| compound | space group | system | theory | remark | result |
|---|---|---|---|---|---|
| Hf2MnNi3 intermetallic | No. 166 | spins tetrahedral | DFT (PBEsol) | - | N(E) within ~0.4 eV of EF 0.995 states/eV per atom; maximum spin magnetic moment on a single atom 2.170 μ_B; relative total energy (ferromagnetic start = 0) 92.19 meV per Mn atom |
| Ge6S3Se2Te | No. 8 | +2.4% biaxial strain in the (001) plane | PET-OMAD-S (machine-learned potential) | - | strain energy Es 7.059 meV per atom; average in-plane stress (tensile positive) 2.198 GPa |
| Ti3WCoAl5 intermetallic | No. 99 | - | DFT (PBEsol) | - | calculated energy gap 0.00 eV |
| LaLuV2O8 (lanthanum lutetium vanadium oxide) | No. 119 | - | r2SCAN meta-GGA | - | electron band mass 1.23 m₀ |
| Ag4ScGaB2S8 | No. 5 | - | HSE06 hybrid DFT | - | atomic volume 19.5 Å³/atom |
| NbIrGa5 intermetallic | No. 123 | at 10 GPa | DFT (PBEsol) | - | atomic volume 15.2 Å³/atom |
| Sr2AlNbO6 (strontium aluminum niobium oxide) | No. 225 | +1.5% biaxial strain in the (001) plane | r2SCAN meta-GGA | - | electron band mass 0.98 m₀ |
| InAlB2Sb4 | I-42m | - | MACE-MPA-0 (machine-learned potential) | doubtful: it relaxed to a cell whose proportions differ from the given one's by over 8%; without LO-TO splitting | top zone-centre optical mode 427 cm⁻¹ |